DFT results

DFT-r2SCAN predicts that In (I4/mmm, no. 139) has a density of states within about 0.2 eV of the Fermi level of 0.415 states/eV per atom and a mean Fermi velocity of 15.95 10⁵ m/s.

PW91 predicts that Sr2NbTiO6 (I4/m, no. 87) has a density of states within about 0.2 eV of the Fermi level of 0.213 states/eV per atom.